Simulation summary

According to LDA on r²SCAN+rVV10 geometries, a short-circuited Rh(111)/Hf0.5Zr0.5O2(111)/Rh(111) capacitor with the film in the ferroelectric Pca2_1 phase (6 cation planes thick, ordered alloy, fcc Rh strained to fit the film, abrupt single-domain model, polarization counted from cubic fluorite, with 1/2 O added for each outermost cation at its top interface) (remark: not checked against measurements; such voltages were far off in lab checks, mostly with the wrong sign) has a built-in voltage (top electron barrier minus bottom, at zero displacement field) of 0.44 V.

According to r²SCAN+rVV10, a short-circuited IrO2(100)/Hf0.5Zr0.5O2(001)/IrO2(100) capacitor with a polar Pca2_1 film and O-terminated electrodes (8 cation planes thick, ordered alloy, rutile IrO2 strained to fit the film, abrupt single-domain model, polarization counted from cubic fluorite, with 1/2 O added and 1/2 H added for each outermost cation at its top interface) (remark: not checked against measurements; sensitive to spin; such voltages were far off in lab checks, mostly with the wrong sign) has a built-in voltage (top electron barrier minus bottom, at zero displacement field) of 1.53 V.

According to LDA on r²SCAN+rVV10 geometries, an orthorhombic (Pca2_1) Hf0.5Zr0.5O2(001) ferroelectric capacitor with W(110) electrodes at zero bias (8 cation planes thick, ordered alloy, bcc W strained to fit the film, abrupt single-domain model, polarization counted from cubic fluorite, with Mo in place of all the outermost cations and 1 O added for each outermost cation at its top interface) (remark: not checked against measurements; sensitive to spin; such voltages were far off in lab checks, mostly with the wrong sign) has a built-in voltage (top electron barrier minus bottom, at zero displacement field) of 0.36 V.

At the LDA on r²SCAN+rVV10 geometries level, a metal-ferroelectric-metal stack of (001)-oriented P4mm PbZr0.5Ti0.5O3 and Cu(001) electrodes at zero bias (16 cation planes thick, ending in (Zr,Ti)O2 below and PbO above, ordered alloy, fcc Cu strained to fit the film, single domain) (remark: not checked against measurements; an interface reacted; a band edge may be pinned at the Fermi level; such voltages were far off in lab checks, mostly with the wrong sign) shows a built-in voltage (top electron barrier minus bottom, at zero displacement field) of 0.11 V.

At the LDA on r²SCAN+rVV10 geometries level, an orthorhombic (Pca2_1) Hf0.5Zr0.5O2(001) ferroelectric capacitor with Mo(110) electrodes at zero bias (8 cation planes thick, ordered alloy, bcc Mo strained to fit the film, abrupt single-domain model, polarization counted from cubic fluorite, with 1/2 O added and 1/2 H added for each outermost cation at its top interface) (remark: not checked against measurements; such voltages were far off in lab checks, mostly with the wrong sign) shows a built-in voltage (top electron barrier minus bottom, at zero displacement field) of 0.10 V.